Calculated properties

Calculations on a (001) slab of BiO4Y [P2/c] (10.9 Å slab) with mTASK yield an electron affinity (EA) of 5.3 eV.
Calculations on Zn substituting for Al (site 1 of 3) in InAl5 [P4/mmm] (1 in 20) with SevenNet-0 (machine-learned potential) yield a substitution energy of 0.1 eV.
Calculations on lanthanum on the strontium site in CuO3Sr2 [Immm] (1-in-10 replacement) with HSE06 yield a density of states within about 0.4 eV of the Fermi energy of 0.122 states/eV per atom.
With optB88-vdW, we obtain for MoNb2Se8W [Pmm2] a cell volume per atom of 22 Å³ per atom.
Calculations on the (11-20) surface of MgHg2ZnTe4 [R3m] (6.8 Å film) with PBEsol yield a theoretical VBM–CBM gap of 1.3 eV.
With BEEF-vdW, we obtain for a (11-20) slab of Co2FeNi [R3m] (7.4 Å slab) (remark: doubtful: it includes the strain energy of another functional's geometry) a surface energy of 2.4 J m-2.
Calculations on Cs2K2TeSe [Imma] with SCAN (remark: doubtful: it includes the strain energy of another functional's geometry) yield a formation energy per atom of -1.2 eV/atom.
With r2SCAN+rVV10, we obtain for an atomically thin sheet of CoTaTe5 [Cmcm] (1L) an average nearest-neighbour interatomic distance of 2.619 angstrom, a thickness between the outermost atoms of 4.571 angstrom, a unit-cell edge length a of 3.638 angstrom and a lattice parameter b of 15.12 angstrom.
With PBEsol, we obtain for a neutral Os vacancy in Rb2OsO2F4 [C2/m] (36-atom cell) (remark: doubtful) a total spin magnetic moment of the cell of 2 μB.
With HSE06, we obtain for rhenium on the gallium site in Ga2S2Te [I41md] (1-in-16 replacement) a unit-cell edge length a of 7.189 angstrom, a unit cell dimension c of 10.30 angstrom, a mean dopant-site bond length (CN = 4) of 2.349 angstrom and a lattice volume change on a per-atom basis of 0.926 %.
With optB88-vdW, we obtain for a (100) slab of AlLuSi [Cmcm] (7.9 Å slab) (remark: doubtful) a density of states within about 0.2 eV of the Fermi energy of 0.460 states/eV per atom.
Calculations on Hf4Pt16AlNi11 [Cm] with PBEsol yield a density of states within about 0.4 eV of the Fermi energy of 1.054 states/eV per atom, a spin polarization near the Fermi level of -17.07 % and a maximum atom-resolved spin moment of 0.396 μB.
With PBEsol, we obtain for a (100) slab of BBaCuSe3 [C2/m] (15.4 Å slab) (remark: doubtful: the cells may differ in a second way, such as a distortion that only some of them made, so their differences needn't come from the stated change) an electron affinity (EA) of 3.4 eV.
Calculations on the (100) surface of PbO2 [C2/m] (7.8 Å film) with optB86b-vdW yield an ionisation energy of 7.8 eV.
Calculations on MnPtSSe3 [Pm] with rev-vdW-DF2 yield a magnetic moment of 0.5 Bohr magnetons per atom.
With HSE06, we obtain for gold on the nickel site in AgNiTi [I4mm] (1-in-9 replacement) a substitution energy of 0.1 eV.
Calculations on Ba2Pt6SiAs [R-3m] with MACE-MPA-0 (machine-learned potential) yield a lowest q = 0 optical phonon frequency ν_opt (minus sign if imaginary) of 42.19 cm^-1.
Calculations on cadmium on the indium site (next to 4 Sb) in In3NSb2 [I-4m2] (1-in-15 replacement) with r2SCAN+SOC (remark: doubtful: it includes the strain energy of another functional's geometry) yield a substitution energy of 0.4 eV.
With r2SCAN, we obtain for a (100) slab of CaK2S4Sn2 [C2/m] (13.0 Å slab) an electron affinity (EA) of 2.8 eV.
Calculations on La3Rh2 [R-3] with r2SCAN yield a unit-cell edge length a of 8.977 angstrom and a unit cell dimension c of 17.06 angstrom.
Calculations on a neutral vacant oxygen site (site 5 of 8) in CaFe4La3O12 [Pm] (calculated in a cell of 40 atoms) with M06-SX yield a total spin magnetic moment of the cell of 38 μB and a maximum atom-resolved spin moment of 4.305 μB.
Calculations on a (100) slab of Br5CsRb4 [I4/mmm] (9.8 Å slab) with PBEsol yield a surface energy of 0.2 J m-2.
Calculations on a neutral vacant zinc site (site 4 of 4) in Hg2STe5Zn4 [Cm] (36-atom supercell, referenced to the pure elements) with PBEsol yield a ΔEf of 2.3 eV.
Calculations on gold on the tantalum site (site 1 of 2) in 4Hb-S2Ta (1-in-12 replacement) with r2SCAN+rVV10+SOC yield a density of states within about 0.4 eV of the Fermi energy of 0.492 states/eV per atom.